First-principles data

RbKBa5Nb8O26 (space group P4/mmm) by r2SCAN → formation energy -3.03 eV/atom
GaZn3Ni2 (space group P-3m1, no. 164) by r2SCAN → formation energy -0.20 eV/atom
Ta14AuC7S14 (space group R-3, no. 148) by r2SCAN → formation energy -1.01 eV/atom
SnSc2Se4 (space group Pnma, no. 62) by r2SCAN+rVV10 → formation energy -1.52 eV/atom
GaZn2CuMo2 (space group C2/m, no. 12) by r2SCAN → formation energy -0.06 eV/atom
Ti29N35 (space group I4/m) by r2SCAN → formation energy -1.77 eV/atom
Pt9Sc7Ca3 (space group R3m, no. 160) by r2SCAN → formation energy -1.19 eV/atom
Ge3SiO8 (space group P-4, no. 81) by r2SCAN → formation energy -2.05 eV/atom
Ge5O25As6 (space group R-3, no. 148) by r2SCAN+rVV10 → formation energy -1.50 eV/atom
Rh7RuAs4 (space group P-43m, no. 215) by r2SCAN → formation energy -0.46 eV/atom
AlCoY (space group Imma, no. 74) by r2SCAN → formation energy -0.33 eV/atom
Bi3Au2NiNa3 (space group P-62m, no. 189) by r2SCAN → formation energy -0.26 eV/atom
LuAsO3 (space group Pnma, no. 62) by r2SCAN → formation energy -2.54 eV/atom
VTiTe4 (space group P2/m, no. 10) by r2SCAN+D4 → formation energy -0.65 eV/atom
Y3SrSi4 (space group P21/m, no. 11) by r2SCAN → formation energy -0.78 eV/atom
In10Nb3Ta (space group Amm2, no. 38) by r2SCAN → formation energy -0.10 eV/atom